Q: What does PBEsol+SOC give for YIrAl$_{6}$ (P4/mmm, tetragonal)?
A: The N(E) within ~0.2 eV of E$_{F}$ is 0.355 states/eV per atom.

Task: estimate the r2SCAN result for CePt$_{2}$Zn$_{3}$ (P6/mmm, hexagonal) (remark: doubtful).
Answer: volume per atom 18 Å^3/atom

Q: What does PET-OMat-S (machine-learned potential) give for La$_{2}$Ru$_{3}$CoPb$_{4}$ (P-4m2, tetragonal)?
A: The wavenumber of the lowest-lying optical phonon at the Brillouin zone centre (negative if imaginary) is 14.68 cm⁻¹.

Q: What does PBEsol give for FePtAuCu (I-4m2, tetragonal)?
A: The net spin moment is 0.9 μ_B/atom.

Task: estimate the r2SCAN+D3(BJ) result for C$_{8}$H$_{6}$Se$_{2}$ (P2$_{1}$/c, monoclinic).
Answer: theoretical energy gap 2.5 eV

Q: What does r2SCAN give for RaSr$_{2}$PdO$_{5}$ (Immm, orthorhombic) ([010] axis strained uniaxially by +0.8%)?
A: The N(E) within ~0.2 eV of E$_{F}$ is 0.222 states/eV per atom, the E(ε) − E(0) is 0.489 meV/atom and the longitudinal stress in uniaxial tension (+) or compression (−) is 1.380 GPa.

Task: estimate the PBEsol+DMFT result for YRu2GeP (I4mm).
Answer: maximum long-time d-shell magnetic moment in the paramagnetic phase 0.053 Bohr magnetons, largest equal-time local magnetic moment of any d shell 1.442 Bohr magnetons and m*/m$_{band}$ 1.071

Q: What does HSE06 give for K$_{3}$SeO$_{4}$F (I4/mcm, tetragonal)?
A: The E$_{form}$ is -1.8 eV per atom.